- tetragonal Ba2TcS4 (I4/mmm, No. 139): PBEsol+DMFT theoretical electronic band gap 0.00 eV